First-principles data

DFT-r2SCAN gives Au7Ga2 (P-62m) a colour CIELAB (L*) of 86, a colour CIELAB (a*) of 1, a colour CIELAB (b*) of 5 and a colour CIELAB (C*) of 5. DFT-r2SCAN predicts that CaAu2Zn3 (P6/mmm, hexagonal) has a colour CIELAB (L*) of 87, a colour CIELAB (a*) of 1, a colour CIELAB (b*) of 10 and a colour CIELAB (C*) of 10. DFT-r2SCAN predicts that LaYCuZn (P4mm, tetragonal) has a colour CIELAB (L*) of 76, a colour CIELAB (a*) of 2, a colour CIELAB (b*) of -4 and a colour CIELAB (C*) of 4. DFT-r2SCAN predicts that SrRh2Si (Pmmn, orthorhombic) has a colour CIELAB (L*) of 76, a colour CIELAB (a*) of 2, a colour CIELAB (b*) of 6 and a colour CIELAB (C*) of 7. DFT-r2SCAN predicts that YPd4Cu3 (P4/mmm, tetragonal) has a colour CIELAB (L*) of 80, a colour CIELAB (a*) of -1, a colour CIELAB (b*) of 1 and a colour CIELAB (C*) of 1. DFT-r2SCAN predicts that Mg6RhIr (Pmm2, orthorhombic) has a colour CIELAB (L*) of 82, a colour CIELAB (a*) of -2, a colour CIELAB (b*) of 6 and a colour CIELAB (C*) of 6. DFT-r2SCAN gives YMgZnAl (F-43m, cubic) a colour CIELAB (L*) of 78, a colour CIELAB (a*) of -5, a colour CIELAB (b*) of -11 and a colour CIELAB (C*) of 12. DFT-r2SCAN predicts that Pt3Ge (C2/m, monoclinic) has a colour CIELAB (L*) of 81, a colour CIELAB (a*) of 0.00, a colour CIELAB (b*) of 1 and a colour CIELAB (C*) of 1.